Calculated properties

Formula & Space group & Case & Functional & Remark & Result \\
\hline
amorphous indium gallium zinc oxide with an atomic ratio of In:Ga:Zn = 1:4:1 & - & O atom (neighbours Ga at 1.86 Å (which has 5 O), Ga at 2.05 Å (5 O), In at 2.13 Å (5 O); 1.92 Å from the defect) at an O vacancy (charge +2; the missing O was bonded to 3 Ga; nearest metals Ga at 1.8 Å, Ga at 2.1 Å, Ga at 2.3 Å, In at 2.8 Å and Ga at 3.3 Å), broadening = 1 eV, energy calibrated to expt. ZnO peak & LAK with a full core hole on r²SCAN geometries & such values missed their lab check; a learned potential made the glass; includes a lasting rearrangement of the glass & X-ray absorption onset E_onset at the O K edge (0.25 Mb criterion) 531.75 eV; centroid energy of the O K-edge absorption spectrum between 528 and 548 eV 538.51 eV; position of the 1st of 3 absorption peaks at the O K edge 534.5 eV; O K-edge absorption peak energy (2nd of 3 peaks) 539.2 eV; hν at O K-edge XAS peak 3 of 3 547.4 eV \\
tetragonal (P42/nmc) ZrO2 with Al on 6.25% of the cation sites and Cl on 3.12% of the anion sites & - & stress-free, one quasi-random Zr30Al2O62Cl2 cell & HSE06 on r²SCAN+rVV10 geometries & not checked against measurements & theoretical band-gap energy (counting any defect levels) 5.51 eV \\
GaSb & #216 & (111)[11-2] shear at a constant hydrostatic pressure of 8 GPa, other stress components relaxed, stress and strain relative to the hydrostatic state & r²SCAN & - & length of the most stretched Ga–Sb bond at 0% shear strain 2.557 angstrom; length of the most stretched Ga–Sb bond at 1.4% shear strain 2.559 angstrom; length of the most stretched Ga–Sb bond at 3.5% shear strain 2.562 angstrom; length of the most stretched Ga–Sb bond at 7% shear strain 2.567 angstrom; length of the most stretched Ga–Sb bond at 10.5% shear strain 2.572 angstrom; length of the most stretched Ga–Sb bond at 14% shear strain 2.577 angstrom \\
amorphous In-Ga-Zn oxide (In:Ga:Zn = 2:1:1) & - & O atom (of a hydroxyl; neighbours Ga at 1.88 Å (which has 4 O), Ga at 1.92 Å (5 O); H at 0.981 Å; 0.98 Å from the defect) at interstitial H (charge +1; as a hydroxyl; nearest metals Ga at 2.4 Å, Ga at 2.6 Å, Ga at 2.8 Å, In at 3.1 Å and Zn at 3.1 Å) & LAK with a full core hole on r²SCAN geometries & such values missed their lab check; a learned potential made the glass & O K-edge NEXAFS onset shift referenced to the same atom without the defect 1.92 eV; O K-edge XAS centroid shift vs. the same atom in the defect-free structure 1.15 eV \\
MFM capacitor at 0 V (ferroelectric: tetragonal P4mm PbZr0.5Ti0.5O3 (001), both electrodes: Rh (001)) & - & 16 cation planes thick, ending in (Zr,Ti)O2 below and PbO above, ordered alloy, fcc Rh strained to fit the film, single domain, at the bottom electrode & LDA on r²SCAN+rVV10 geometries & the same calculation in r2SCAN+rVV10 missed its lab check; the electrode is strained by up to 6.0%; an interface reacted; includes any change in the interface's bonding & ΔφBn on switching P from pointing toward the electrode to pointing away from it 0.66 eV \\
HI on the cymene-covered Ru(0001) surface (0.6 cymene nm⁻²) & - & 1.59 nm² cell, cymene: p-cymene & r²SCAN+rVV10//rev-vdW-DF2 & the same calculation in rev-vdW-DF2 missed its lab check on clean surfaces; an adsorbed state may be short-lived & adsorption energy E_ads (negative = bound) -0.97 eV \\
ordered Hf0.5Zr0.5O2 & #7 & (H_i–W_Hf) defect complex, spin magnetic moments of 1 and 2 μB in charge states +2 and +1, respectively, metastable in charge state +1 & HSE06 + one-dimensional multiphonon theory & the pair isn't bound at some charges; other routes probably dominate; such values missed their lab check badly, and real capture can be far faster & direct NMP electron capture cross section, 300 K, charge state +2 6.1e-19 cm²; direct NMP electron capture cross section, 150 K, charge state +2 3.5e-19 cm²; direct NMP electron capture cross section, 450 K, charge state +2 1.8e-18 cm²; electron trapping coefficient at room temperature via direct multiphonon emission, trap charge state +2 prior to capture 5.3e-12 cm³/s; local Arrhenius activation energy of the electron-capture cross-section σn at about 300 K, trap charge +2 before capture 0.05 eV \\
bare a-InGaZnO4 & - & C atom (bonded to 3 H and N; one of 10 alike) of intact adsorbed Ta(NMe2)5, adsorbed at an areal density of 0.86/nm² & r²SCAN ΔSCF on r²SCAN+rVV10 geometries & not checked against measurements; one small patch, and a learned potential made the glass; partly dissociated, with a bond stretched by over 18%; at best metastable, as a reacted form is lower; a bond of the surface opens & ΔEb C 1s relative to C bonded to 3 H and N in PDMAT vapor 0.52 eV \\
Zn2SnO4 (P4122) with 3.12% of the Zn atoms replaced by W (7.7×10²⁰ cm⁻³) & - & ordered array of neutral impurities, 6 nearest-neighbor O, pure host's r2SCAN lattice, local symmetry 2, spin-orbit coupling neglected & LAK on r²SCAN geometries & not checked against measurements & εF − εc for rigid undoped-host bands at matched electron concentration 0.945 eV; DOS at the Fermi level in the rigid-band approximation (undoped host, same electron density) 1.5e+21 per eV per cm³ \\
MgO & - & point defect N_O, net spin moment: 0 μB for charge +3, 1 μB for charge +2 & DD-r²SCAN & it has rearranged away from the named sites; a lower electronic state was found; one charge is never the lowest (negative U); the carrier changes its orbital on the way; one vibration describes it poorly; from an extrapolated curve; such barriers missed their lab check, and real ones can be far lower & classical electron trapping barrier from configuration-coordinate potential energy curves, defect charge +3 before capture 0.43 eV \\
clean silicon (001) surface with a 2×1 reconstruction & - & reaction Si4H10(g) → Si2H5* + Si2H5* (dissociative adsorption; the two halves go to the two atoms of one dimer) at whichever two nearby dimer atoms give the lowest path (bare Si and bare Si), 2.36 nm² surface cell & transition-state theory on HSE06-D3(BJ)//r²SCAN+rVV10 & r2SCAN+rVV10 missed its lab check on barriers & log10 of the rate coefficient in s⁻¹ for crossing the barrier out of the adsorbed state at 1000 °C 10.7 \\
bare m-HfO2(-111) surface & - & Cl atom (bonded to 2 Hf of the surface) of reacted SiMeCl3 (split into CH3Cl2Si (on Hf and O) and Cl (on Hf)), adsorbed at an areal density of 0.76/nm² & r²SCAN ΔSCF on r²SCAN+rVV10 geometries & not checked against measurements; other products may be lower & core-level Cl 2p3/2 binding-energy shift (relative to Cl bonded to Si in gaseous SiMeCl3) -2.70 eV; initial-state part of the Cl 2p3/2 shift (relative to Cl bonded to Si in gaseous SiMeCl3) -1.02 eV; final-state (screening) part of the Cl 2p3/2 shift (relative to Cl bonded to Si in gaseous SiMeCl3) -1.68 eV \\
amorphous indium gallium zinc oxide with an atomic ratio of In:Ga:Zn = 5:1:6 & - & O atom (bonded to 1 In and 3 Zn; 2.65 Å from the defect) at interstitial H (charge -1; as a hydroxyl; nearest metals Zn at 2.3 Å, Zn at 2.4 Å, Zn at 2.5 Å, In at 2.9 Å and Zn at 2.9 Å) & r²SCAN & such values missed their lab check; a learned potential made the glass; it may ionize in a larger cell; metals trap two of the electrons, and in HSE06 such forms are almost never as stable as charge +1; includes a lasting rearrangement of the glass & oxygen-17 quadrupolar coupling C_Q -1.49 MHz; electric-field-gradient (EFG) asymmetry η 0.83 \\
a-Ga-Zn-O (cation ratio Ga:Zn = 1:1) & - & O atom (bonded to 2 Ga and 2 Zn; to 2 Ga and 1 Zn without the defect; 3.54 Å from the defect) at an O vacancy holding two H (charge +2; as one H on metal and a hydroxyl; the missing O was bonded to 2 Ga and 1 Zn; nearest metals Ga at 1.9 Å, Ga at 1.9 Å, Ga at 3.5 Å, Zn at 3.8 Å and Ga at 3.8 Å) & r²SCAN & not checked against measurements; a learned potential made the glass; includes a lasting rearrangement of the glass; without the cell's charged background, about 0.2 eV higher per unit of positive charge; with the core hole its sign may differ & O 1s binding energy shift without final-state effects, relative to the O average in the defect-free film 0.34 eV; initial-state chemical shift of the O 1s XPS binding energy from the same atom's defect-free value 0.53 eV \\
amorphous In-Zn oxide (In:Zn = 1:5) & - & O atom (bonded to 4 Zn; 4.00 Å from the defect) at interstitial H (charge -1; as H on metal; nearest metals Zn at 1.7 Å, Zn at 1.7 Å, Zn at 1.9 Å, Zn at 3.1 Å and Zn at 3.2 Å) & LAK on r²SCAN geometries & such values missed their lab check; a learned potential made the glass; usually not the lowest form at this charge & oxygen-17 quadrupolar coupling C_Q 1.08 MHz \\
ZrSiO4 & #141 & (V_O–F_O) defect complex, charge -2, spin 1/2, about Cs symmetry, nucleus: O with 1 Si at 1.62 Å and 2 Zr at 2.13 to 2.26 Å, 3.88 Å from the atom with the most spin, mean of 2 alike & DD-PBE0 on HSE06 geometries & the sign means little, as η is near 1 & ¹⁷O quadrupolar coupling constant CQ -2.56 MHz \\
clean β-Ga2O3(010) surface & - & ligand transfer O* + TiF4 → O-TiF3* + F*, which hands F to a top Ga atom (originally bonded to 3 O), 1.37 nm² surface cell & r²SCAN+rVV10 & not checked against measurements; a higher saddle may lie on the way; the saddle may be that of another motion; the surface is metastable, as it has a lower form & reaction barrier with respect to the adsorbed reactant 0.02 eV; energy of the TS referenced to the separated reactants -3.14 eV; activation energy of the reverse reaction 0.05 eV \\
a-In-Ga-O (cation ratio In:Ga = 2:1) & - & O atom (bonded to 3 In and 1 Ga; to 2 In and 1 Ga without the defect; 2.87 Å from the defect) at an O vacancy holding one H (charge -1; as H on metal; the missing O was bonded to 2 In and 1 Ga; nearest metals In at 1.6 Å, Ga at 1.8 Å, In at 2.2 Å, In at 3.5 Å and In at 3.5 Å) & r²SCAN & not checked against measurements; a learned potential made the glass; it may ionize in a larger cell; metals trap two of the electrons, and in HSE06 such forms are almost never as stable as charge +1; without the cell's charged background, about 0.2 eV higher per unit of positive charge; with the core hole its sign may differ & O 1s binding energy shift without final-state effects, relative to the O average in the defect-free film 0.16 eV; initial-state chemical shift of the O 1s XPS binding energy from the same atom's defect-free value 0.31 eV \\
gas-phase abstraction Nb((CH3)3CN)(N(CH3)2)3 + CH3 → Nb((CH3)3CN)(CH3NCH2)(N(CH3)2)2 + CH4 & - & - & PW6B95-D3(BJ)//ωB97X-D3(BJ) & the same calculation in ωB97M-V missed its lab check on activation energies & enthalpic barrier at 298 K from infinitely separated reactants along the doublet reaction path 20.2 kJ/mol \\
hydroxylated α-Al2O3(0001), with 15.3 bridging OH per nm² & - & band of the antisymmetric C-H stretch of CH3 bonded to Si (the lower in wavenumber of 2 such; 2 modes per cell) at the reacting site after the step O-H* + O-SiMe2(NMe2)* → (O)2SiMe2* + HNMe2 (earlier: SiMe2(NMe2)2 binds at O-H and loses NMe2 as HNMe2), 1.4 nm² cell & GGA-PBEsol & not checked against measurements; the product may have lower forms; rough, from few k-points & IIR per cell (in-plane, x + y) 30 km/mol \\
interstitial F in amorphous In-Ga-Zn oxide (In:Ga:Zn = 2:2:1) & - & at a site where it rests at charge -1 as a fluoride ion, with F bonded to In at 2.19 Å, In at 2.23 Å, In at 2.46 Å, Fermi level at the conduction band minimum, against ½F2 & HSE06 (relaxed in HSE06) & a learned potential made the glass; not checked against measurements; one site in one model & defect formation energy E^f[X^q] for q = -1 -3.19 eV \\
InP & - & (V_In–O_P) defect complex, charge -2, C3v symmetry, atom: the defect's O, with 3 In as neighbours & r²SCAN & the cell may be too small & Einstein wavenumber ν̃_E in the stiffest direction with the remaining atoms held fixed 401 cm^-1; Einstein wavenumber along the intermediate principal axis (all other atoms fixed) 400 cm^-1; lowest principal Einstein frequency of the atom with the rest of the lattice held fixed 219 cm^-1 \\
aqueous [AsO2(C2O4)(OH)]²⁻/[AsO(C2O4)(OH)]²⁻ couple (2 H⁺ and 2 e⁻ consumed, H2O released) & - & ligand, in any protonation state: oxalate & ωB97M-V/SMD//B3LYP-D4 with no outer waters & this method missed its lab check; the method's mean absolute error on like measurements is 0.49 V & standard redox potential (vs. SHE) 0.49 V \\
a-In-Zn-O (cation ratio In:Zn = 1:1) & - & O atom (bonded to 2 In and 2 Zn at 2.08 to 2.12 Å), defect-free, melt-quenched sample 5 & r²SCAN & such values missed their lab check; a learned potential made the glass & oxygen-17 quadrupolar coupling C_Q 2.49 MHz; electric-field-gradient (EFG) asymmetry η 0.45 \\